First-principles data

[transition-state theory on ωB97M-V//r2SCAN+rVV10] non-crystalline SiO2 with 4.1 surface OH groups per square nanometer, reaction O-[C5H13O2Si]* + Mo(NtBu)2(NMe2)2 → O-Mo(NtBu)2(NMe2)* + [C5H13O2Si]NMe2 (Mo(NtBu)2(NMe2)2 = bis(tert-butylimido)bis(dimethylamido)molybdenum) at a full inhibitor layer of trimethoxy(propyl)silane (bound by Si(nPr)(OMe)3 + H* → SiC5H13O2* + CH4O; 2.8 per nm²), less one molecule per cell,, 1.45 nm² supercell, gas pressure 10 Pa (remark: not checked against measurements; an unconfirmed saddle; one patch of a glass that a learned potential made; the separated products may be too high; the slab has a lower form; with estimated vibrations): log10 of the net rate per site in s⁻¹ at 150 °C, for this reaction in the absence of competing ones = -19.3, log10 of the net rate per site in s⁻¹ at 250 °C, for this reaction in the absence of competing ones = -16.8, log10 of the net rate per site in s⁻¹ at 350 °C, for this reaction in the absence of competing ones = -15.0
[transition-state theory on r2SCAN+rVV10] non-crystalline HfO2 with 6.7 surface OH groups per square nanometer, reaction Hf(NEtMe)4 → HfC12H32N4(H)* (in which the surface's O-H bond parts, with what it took from the surface in brackets; Hf(NEtMe)4 = tetrakis(ethylmethylamido)hafnium) at a full inhibitor layer of trimethoxy(propyl)silane (bound by Si(nPr)(OMe)3 + H* → SiC5H13O2* + CH4O; 2.5 per nm²), less one molecule per cell,, 1.19 nm² supercell, gas pressure 10 Pa (remark: not checked against measurements; crowded by its periodic images; one patch of a glass that a learned potential made; the product can fall back, so it assumes a further step that takes 1 s; with estimated vibrations): log10 of the net rate per site in s⁻¹ at 150 °C, for this reaction in the absence of competing ones = -10.5, log10 of the net rate per site in s⁻¹ at 250 °C, for this reaction in the absence of competing ones = -12.4, log10 of the net rate per site in s⁻¹ at 350 °C, for this reaction in the absence of competing ones = -13.6
[transition-state theory on HSE06-D3(BJ)//r2SCAN+rVV10] amorphous Al2O3 with 7.2 OH per nm², carrying the product of MoCl5 → MoCl4* + Cl* (with one of the surface's O pulled off it and onto the Mo in the product's settled form, so that the unit has no bond to the surface), reaction MoOCl4* + H2 → MoHOCl3* + HCl, 1.11 nm² supercell, gas pressure 10 Pa (remark: not checked against measurements; one patch of a glass that a learned potential made; the precursor's own reaction is doubtful; the slab has a lower form): log10 of the net rate per site in s⁻¹ at 150 °C, for this reaction in the absence of competing ones = -9.5, log10 of the net rate per site in s⁻¹ at 250 °C, for this reaction in the absence of competing ones = -7.2, log10 of the net rate per site in s⁻¹ at 350 °C, for this reaction in the absence of competing ones = -5.6, log10 of the net rate per site in s⁻¹ at 450 °C, for this reaction in the absence of competing ones = -4.5
[transition-state theory on rev-vdW-DF2//r2SCAN+rVV10] bare Ru(0001), reaction Ta(NMe2)5 → Ta(NMe2)4* + NMe2* (Ta(NMe2)5 = pentakis(dimethylamido)tantalum) at a full inhibitor layer of (dimethylamino)trimethylsilane (bound by SiMe3(NMe2) → SiC5H14N* + ½ H2; 1.9 per nm²), less one molecule per cell,, 1.57 nm² cell, gas at 10 Pa (remark: not checked against measurements; an unconfirmed saddle; the product can fall back, so it assumes a further step that takes 1 s; with estimated vibrations): log10 of the net rate per site in s⁻¹ at 150 °C, for this reaction in the absence of competing ones = -10.9, log10 of the net rate per site in s⁻¹ at 250 °C, for this reaction in the absence of competing ones = -12.5, log10 of the net rate per site in s⁻¹ at 350 °C, for this reaction in the absence of competing ones = -13.5
[transition-state theory on ωB97M-V//r2SCAN+rVV10] β-Si3N4(0001) with 6.0 OH and 6.0 NH per nm², reaction O-H* + HfCpCl3 → O-Hf(C5H5)Cl2* + HCl (HfCpCl3 = trichloro(cyclopentadienyl)hafnium), 1.50 nm² cell, gas at 10 Pa (remark: r2SCAN+rVV10 missed its lab check on sticking probabilities; includes a surface proton's move; the slab has a lower form): log10 of the net rate per site in s⁻¹ at 150 °C, for this reaction in the absence of competing ones = 0.1, log10 of the net rate per site in s⁻¹ at 250 °C, for this reaction in the absence of competing ones = 0.0, log10 of the net rate per site in s⁻¹ at 350 °C, for this reaction in the absence of competing ones = -0.3, log10 of the net rate per site in s⁻¹ at 450 °C, for this reaction in the absence of competing ones = -0.5
[transition-state theory on r2SCAN+rVV10] clean TiN(100) surface, reaction Ru(EtCp)2 → C14H17Ru* + H* (by C-H scission, on the surface's metal atoms; Ru(EtCp)2 = bis(ethylcyclopentadienyl)ruthenium) at a full inhibitor layer of thiophene (bound by thiophene → C4H3S* + ½ H2; 3.9 per nm²), less one molecule per cell,, 1.78 nm² supercell, gas pressure 10 Pa (remark: not checked against measurements; assumes that the H is carried off; from a constrained structure, not a true saddle; other bonds change too; with estimated vibrations): log10 of the net rate per site in s⁻¹ at 150 °C, for this reaction in the absence of competing ones = -1.8, log10 of the net rate per site in s⁻¹ at 250 °C, for this reaction in the absence of competing ones = -1.6, log10 of the net rate per site in s⁻¹ at 350 °C, for this reaction in the absence of competing ones = -1.5
[transition-state theory on optB88-vdW//r2SCAN+rVV10] Mo(110) (clean surface), reaction Mo(NMe2)4 → Mo(NMe2)3* + NMe2* (Mo(NMe2)4 = tetrakis(dimethylamido)molybdenum) at a full inhibitor layer of aniline (bound by aniline → C6H6N* + ½ H2; 2.6 per nm²), less one molecule per cell,, 1.54 nm² supercell, gas pressure 10 Pa (remark: not checked against measurements; an unconfirmed saddle; its electronic state is in doubt; the product can fall back, so it assumes a further step that takes 1 s; with estimated vibrations): log10 of the net rate per site in s⁻¹ at 150 °C, for this reaction in the absence of competing ones = -10.3, log10 of the net rate per site in s⁻¹ at 250 °C, for this reaction in the absence of competing ones = -11.6, log10 of the net rate per site in s⁻¹ at 350 °C, for this reaction in the absence of competing ones = -12.5
[transition-state theory on rev-vdW-DF2//r2SCAN+rVV10] Cu(111) (clean surface), reaction MoO2Cl2 → MoO2Cl* + Cl* at a full inhibitor layer of 3-hexyne (bound by hexyne → C6H9* + ½ H2; 2.7 per nm²), less one molecule per cell,, 1.48 nm² supercell, gas pressure 10 Pa (remark: not checked against measurements; from a constrained structure, not a true saddle; the inhibitors move aside, over an unknown barrier; the product can fall back, so it assumes a further step that takes 1 s; with estimated vibrations): log10 of the net rate per site in s⁻¹ at 250 °C, for this reaction in the absence of competing ones = 1.2, log10 of the net rate per site in s⁻¹ at 400 °C, for this reaction in the absence of competing ones = -1.9, log10 of the net rate per site in s⁻¹ at 550 °C, for this reaction in the absence of competing ones = -3.8